Within DFT (PBEsol), a neutral molybdenum vacancy (14-fold site) in Cr3 Mo4 in No. 191 (28 atoms per supercell) is found to have a density of states within about 0.4 eV of the Fermi level of 1.008 states/eV per atom.
P substituting for N in Ta3Ga2N in P4132 (12.5% P) was studied in DFT (PBEsol) (remark: doubtful: the average over energy may be far from the value at the Fermi level itself, and can even change the other way), where its density of states within about 0.4 eV of the Fermi level equals 0.423 states/eV per atom.
A two-dimensional (2D) nanosheet of Cl2 O2 Os1 was studied in PBEsol+SOC, where its density of states within about 0.4 eV of the Fermi level equals 0.666 states/eV per atom.
A neutral scandium vacancy (15-fold site) in Ir1 O1 Sc3 in No. 63 (30 atoms per supercell) was studied in HSE06 hybrid DFT, where its density of states within about 0.4 eV of the Fermi level equals 0.475 states/eV per atom.